Formula; Symmetry; Case; Method; Remark; Result
PrCsS2; R-3m, no. 166; Cs(Pr); DD-RSH-CAM; 4f levels left out; "charge-state transition level (0/−1) referenced to the VBM 0.80 eV; charge-state transition level (0/−1) under the CBM 2.92 eV; charge-state transition level (−1/−2) referenced to the VBM 1.16 eV; charge-state transition level (−1/−2) under the CBM 2.56 eV"
V2SrO5; Pmmn, no. 59; -; r²SCAN+U; -; computed minimum direct energy gap 1.73 eV
rock-salt HfC; Fm-3m; neutral C vacancy, C-rich; DFT (r2SCAN); -; unrelaxed formation energy E_f 2.13 eV
CrAs; P63/mmc, no. 194; (10-11) surface plane, terminated by half a plane of Cr over As; DFT (r2SCAN); -; surface energy σ 1.4 J m-2
TaScO4; Pnc2, no. 30; Zr(Sc), in the growth that favours it most; r²SCAN with HSE06 band edges; further charges may be stable; "defect formation energy at the valence band maximum (q = +1) -4.16 eV; defect formation energy at the valence band maximum (q = 0) 0.56 eV"
rock-salt BaO; -; oxygen vacancy (Va(O)) diffusion, charge state +2; CCSD(T) embedded in RPA+; not checked against measurements; 1NN hop barrier (d = 3.92 Å) 1.09 eV
U3Si2C2; I4/mmm; (101) surface, ending in Si over C; DFT (r2SCAN); -; magnetization integrated within the sphere around each topmost U atom 1.83 Bohr magnetons
kesterite-type SnMgCu2Se4; -; Al(Sn), in the growth that favours it most; r²SCAN with HSE06 band edges; -; "defect formation energy at the valence band maximum (q = 0) 0.83 eV; defect formation energy at the valence band maximum (q = -1) 0.88 eV"
Ga4MnMgSe8; P-4, no. 81; (110) surface plane, terminated by half a plane of Ga2Se4 over MgMnGa2Se4, from the bulk band edges; r²SCAN+rVV10; -; EA 4.5 eV
In2SrP2; P63/mmc, no. 194; Va(P), in the growth that favours it most; r²SCAN+rVV10 with HSE06 band edges; -; defect formation enthalpy with the Fermi energy at midgap 1.81 eV
WSr3O6; P21/c, no. 14; (10-1) surface plane, terminated by O over O, O and Sr; DFT (r2SCAN); -; "occupied surface-state energy referenced to the valence band top 0.93 eV; direction-averaged surface stress (tensile positive) 1.8 N/m"
Si; -; vanadium interstitial; hybrid DFT (HSE06); shallow levels aren't counted; "max. stable charge state 2 e; minimum stable defect charge q 0 e"